Computed values

Crystal & Symmetry & System & Method & net spin moment [Bohr magnetons per atom] \\
\hline
Cr₂PBr₂I & Pmm2, no. 25 & AFM, alternating (010) planes & LDA & 0.07 \\